| compound | space group | functional | result |
|---|---|---|---|
| uranium iron silicide (UFe5Si3) | P4/mmm, No. 123 | r2SCAN | resistivity–mean free path product along the worst axis 14.1 ×10⁻¹⁶ Ω m²; spin polarisation of the current 58 % |
| Sr-Ag-Zn compound Sr6AgZn | I4/mmm, No. 139 | r2SCAN | resistivity–mean free path product along the worst axis 46.0 ×10⁻¹⁶ Ω m² |
| Sc-Fe-Rh compound Sc4FeRh3 | I4/mmm, No. 139 | r2SCAN | resistivity–mean free path product along the worst axis 24.2 ×10⁻¹⁶ Ω m² |
| Cr-Ni-Rh compound CrNi3Rh2 | C2/m, No. 12 | r2SCAN | resistivity–mean free path product along the worst axis 20.6 ×10⁻¹⁶ Ω m²; spin polarisation of the current 14 % |
| La2ZnAl2 | C2/m | r2SCAN | resistivity–mean free path product along the worst axis 42.5 ×10⁻¹⁶ Ω m² |
| CNSc4 | C2/m, No. 12 | r2SCAN | resistivity–mean free path product along the worst axis 85.9 ×10⁻¹⁶ Ω m² |
| Ba-Y-Au compound BaYAu | P4/nmm, No. 129 | r2SCAN | resistivity–mean free path product along the worst axis 55.8 ×10⁻¹⁶ Ω m² |
| yttrium aluminum germanide (Y3Al2Ge2) | Immm, No. 71 | r2SCAN | resistivity–mean free path product along the worst axis 101 ×10⁻¹⁶ Ω m² |
| barium iron carbide (BaFeC) | P4/nmm, No. 129 | r2SCAN+rVV10 | resistivity–mean free path product along the worst axis 106 ×10⁻¹⁶ Ω m² |
| Ba-Ca-Ag compound Ba4CaAg | P4/mmm, No. 123 | r2SCAN | resistivity–mean free path product along the worst axis 205 ×10⁻¹⁶ Ω m² |
| Fe7GaAl4 | P-3m1 | r2SCAN | resistivity–mean free path product along the worst axis 15.8 ×10⁻¹⁶ Ω m²; spin polarisation of the current 84 % |
| B35 CoSn | - | r2SCAN | resistivity–mean free path product along the worst axis 26.0 ×10⁻¹⁶ Ω m² |